Computed values

At the PBEsol level, Ga4Al4Sb5As3 (P3m1) (-1.5% biaxial strain in the (11-20) plane) shows a strain energy of 4.513 meV atom⁻¹ and a direction-averaged in-plane stress σip (positive for tension) of -1.802 GPa.

At the SevenNet-l3i5 (machine-learned potential) level, BaAg2TiTeS2Se (P1) shows an atomic volume of 29 Å^3/atom.

According to PBEsol, Y2Mg3Si2 (C2/m) has a bulk modulus K of 65 GPa.

At the LDA level, C2H18ZnN2O12S2 (P-1) (at 1 GPa) shows a theoretical smallest direct gap of 5.513 eV.

According to PBEsol, CsLiFeS2 (Cmme) (spins up-up-down) has a total magnetic moment per atom of 0.3 Bohr magnetons per atom.

According to HSE06, MgHgTe2 (Pmn21) has a theoretical band gap of 1.3 eV.

According to MS-B86bl, ZrVS3Se (Pm) (-0.75% uniaxial strain along [010]) has a N(E) within ~0.2 eV of EF of 0.315 states/eV per atom, a DOS spin polarization near EF of 75.88 % and a maximum local spin moment of 1.307 Bohr magnetons.

According to HSE06, LiCdInSe3 (Cm) (+3% biaxial strain in the (010) plane) has a cell length a of 14.53 Å, a length of lattice vector b of 4.158 Å, a c lattice constant of 6.208 Å, a crystallographic density Dx of 4.609 g/cm3, an average nearest-neighbor distance ⟨dNN⟩ of 2.595 Å and a minimum first-shell coordination distance d_min of Cd of 2.647 Å.

At the LAK level, Y2ScGaN4 (C2/m) (remark: doubtful: it includes the strain energy of another functional's geometry) shows an E_form of -1.4 eV per atom.

According to HSE06, LaTlS2 (R-3m) (on the lattice of ErTlS2) has a theoretical smallest direct gap of 2.594 eV.

According to PET-OMat-S (machine-learned potential), SnSi5 (P3m1) has an elastic tensor component C44 of 40.31 GPa, a polycrystalline Poisson's ratio ν (Hill average) of 0.235, a Vickers hardness predicted by an empirical model of 7.144 GPa, a polycrystalline longitudinal sound velocity of 6.579 km/s, a polycrystalline transverse sound velocity of 3.870 km/s and a Debye temperature from elastic constants of 451.0 K.

According to PBEsol, Ti2NbCu6 (P6/mmm) has an atomic volume of 13 Å^3/atom.